First-principles data

We ran ωB97X-D3(BJ) on the metathesis reaction NbH₂Cl₃ + SiH₄ → NbH₃Cl₂ + SiH₃Cl in the gas phase and found that its Nb-H distance (new bond in the first product) is 1.70 Å, its Nb-H Mayer bond order (new bond in the first product) is 0.94, its Hirshfeld charge on the Nb in the first product is 0.62 e, its Si-Cl distance (new bond in the second product) is 2.05 Å, its Si-Cl Mayer bond order (new bond in the second product) is 1.13 and its Hirshfeld charge on the Si in the second product is 0.34 e.